Calculations on Li2HgSI2 [Cmc2_1] with HSE06 yield a calculated smallest valence-to-conduction band separation at the same k-point of 4.02 eV.